Calculated properties

Ta3N5 (tritantalum pentanitride) (space group Cmcm), Sn(Ta), occupying 8f with 6 N neighbours averaging 2.09 Å, pure elements as chemical-potential references by rev-vdW-DF2 with HSE06 band edges (remark: not checked against measurements) -> energy of defect formation with the Fermi level at the gap centre 5.00 eV, most stable charge state with the Fermi level at midgap -1 e
tetragonal zirconium(IV) oxide, Rh(Zr), under the most favourable growth conditions for the dopant, Δμ_Rh = -0.32 eV and Δμ_Zr = -8.6 eV relative to the elemental phases by r2SCAN with HSE06 band edges (remark: not checked against measurements) -> energy of defect formation with the Fermi level at the gap centre 1.73 eV